Compound  Space group  System  Method  Remark  Result  observed
(001)-oriented monoclinic RhLaGe surface  C2/m, monoclinic  10.4 Å thick  r2SCAN  -  work function φ 2.51 eV  -
(100)-oriented orthorhombic Ni$_3$V$_2$ surface  Cmcm, orthorhombic  6.3 Å thick  PBEsol  -  work function φ 4.95 eV  -
orthorhombic scandium sesquisulfide (Sc$_2$S$_3$)  Fddd, orthorhombic  Br substitutional on S (site 2 of 2), substituted fraction x = 1/24  PBEsol  -  substitutional energy 0.08 eV  -
(100)-oriented tetragonal CdK$_2$GeO$_4$ surface  I$\bar{4}$, tetragonal  5.9 Å thick  LDA  doubtful: it includes the strain energy of another functional's geometry  surface energy per unit area 0.45 J/m^2  -
rhombohedral ZnPt$_3$Ca$_2$  R$\bar{3}$m, rhombohedral  -  vdW-DF3-opt2  -  near-Fermi-level density of states (DOS, window half-width ≈ 0.4 eV) 0.363 states/eV per atom  -
hexagonal HfLaGe$_3$  P6$_3$/mmc, hexagonal  -  PBEsol  -  C$_{33}$ 168.3 GPa; C$_{44}$ 60.20 GPa; Poisson's ratio (Hill) 0.237; longitudinal sound velocity v$_l$ (polycrystalline) 4.677 km/s; transverse wave speed c$_T$ in a polycrystalline solid 2.747 km/s; Debye characteristic temperature from elastic data 327.1 K  -
cubic ordered Ta$_{0.5}$Nb$_{0.5}$W  F$\bar{4}$3m, cubic  -  LDA  -  Poisson's ratio (Hill) 0.349  -
monoclinic MoNbS$_3$Se  Cm, monoclinic  2D sheet, 1L nanosheet  HSE06+D3(BJ)  -  magnetic moment 0.00 μB/atom  -
(010)-oriented monoclinic Cu$_3$TiO$_4$ surface  Cm, monoclinic  7.3 Å thick  HSE06  -  work function φ 5.93 eV  -
monoclinic AgGeAsO$_5$  C2/c, monoclinic  neutral As monovacancy, 32-atom supercell  r²SCAN+rVV10  -  calculated largest energy gap near the Fermi level 0.917 eV; calculated gap between the highest occupied and lowest unoccupied levels 0.316 eV  -
rhombohedral AlPtLa$_2$  R3m, rhombohedral  -  LDA  -  near-Fermi-level density of states (DOS, window half-width ≈ 0.2 eV) 0.900 states/eV per atom; average Fermi velocity 2.931 10⁵ m/s  -
rhombohedral In$_4$Ag$_2$PdBa  R$\bar{3}$m, rhombohedral  -  r2SCAN  doubtful  near-Fermi-level density of states (DOS, window half-width ≈ 0.2 eV) 0.372 states/eV per atom  -
hexagonal thulium(III) hydride (TmH$_3$)  P6$_3$/mmc, hexagonal  -  OFR2  -  near-Fermi-level density of states (DOS, window half-width ≈ 0.2 eV) 0.672 states/eV per atom; near-E$_F$ spin polarization -92.17 %; maximum site-projected spin moment 1.751 μB  -
tetragonal ordered Hf$_{0.875}$Ti$_{0.125}$C  P4/mmm, tetragonal  neutral interstitial O, 32-atom supercell, referenced to the pure elements  r2SCAN  -  formation energy E$_f$ 0.60 eV  -
(110)-oriented tetragonal Cu$_4$Au surface  I4/m, tetragonal  12.4 Å thick  PBEsol  -  surface energy per unit area 1.82 J/m^2  Cu0.8Au0.2 (alloy): mean surface energy 1.16 J/m² (1123 K)
trigonal RhNaRb$_2$Br$_6$  P$\bar{3}$m1, trigonal  neutral Br monovacancy, 30-atom supercell  r²SCAN+rVV10  -  cell spin magnetic moment 1 μB; maximum site-projected spin moment 0.725 μB  -
orthorhombic GaInZn$_2$Sr  Imm2, orthorhombic  -  PBEsol  without LO-TO splitting  ω$_{max}$(Γ) 210 1/cm  -
orthorhombic HRhS$_2$  Pmn2$_1$, orthorhombic  2D sheet, 2-layer-thick film  GW (G₀W₀@r²SCAN)  -  calculated minimum vertical band gap 1.380 eV  -
CoAu3Al6  P3m1  (11-20) surface, 8.5 Å film  r2SCAN  -  work function φ 4.66 eV  -
(100)-oriented tetragonal Os$_2$YSi$_2$ surface  I4/mmm, tetragonal  8.2 Å thick  vdW-DF3-opt1  -  work function φ 4.70 eV  -
La5NiTe2  Pbam  (010) surface, 18.8 Å film  HSE06  -  work function φ 2.78 eV  -
trigonal Zn$_3$CdSe$_2$Te$_2$  P3m1, trigonal  -  HSE06  -  ΔH$_f$ -0.67 eV per atom  -
monoclinic In$_2$Zn$_3$Ge$_3$N$_8$  Pm, monoclinic  neutral N monovacancy (site 6 of 8), 32-atom supercell  HSE06  doubtful  calculated largest energy gap near the Fermi level 1.349 eV  -
(100)-oriented monoclinic AuIrTi surface  C2/m, monoclinic  17.4 Å thick  HSE06  -  calculated band-gap energy 0.00 eV  -
tetragonal MnGe$_2$  I4/mcm, tetragonal  -  PBEsol  -  near-Fermi-level density of states (DOS, window half-width ≈ 0.4 eV) 0.674 states/eV per atom; near-E$_F$ spin polarization 7.43 %; maximum site-projected spin moment 1.525 μB  -
monoclinic InLaSr$_2$Te$_4$  P2/m, monoclinic  Sb substitutional on Te (next to 2 In, 1 La and 3 Sr), substituted fraction x = 1/16  PET-OMat-S (machine-learned potential)  -  substitutional energy 1.61 eV  -
triclinic GaIn$_3$K$_4$S$_8$  P1, triclinic  -  PBEsol  -  ΔH$_f$ -0.96 eV per atom  -
monoclinic indium digermanate  -  -  r²SCAN0+SOC  -  calculated largest energy gap near the Fermi level 5.185 eV; calculated gap between the highest occupied and lowest unoccupied levels 5.185 eV  band gap 4.43 eV
Zr8ZnN4  P-1  neutral N vacancy, 26-atom cell, from the pure elements  r²SCAN+D3(BJ)-ATM  -  formation energy E$_f$ 4.32 eV  -
monoclinic VZrSe$_4$  P2$_1$, monoclinic  neutral Zr-on-vanadium antisite defect, 24-atom supercell  PBEsol  -  near-Fermi-level density of states (DOS, window half-width ≈ 0.4 eV) 0.367 states/eV per atom; near-E$_F$ spin polarization 58.68 %; cell spin magnetic moment 3.117 μB; maximum site-projected spin moment 1.162 μB  -
(100)-oriented orthorhombic Hg$_2$CdS$_3$ surface  Imm2, orthorhombic  10.4 Å thick  WC  -  ionization energy 5.64 eV  -
hexagonal Fe$_2$BaH$_6$  P6/mmm, hexagonal  -  PET-OMat-S (machine-learned potential)  -  ΔH$_f$ -0.21 eV per atom  -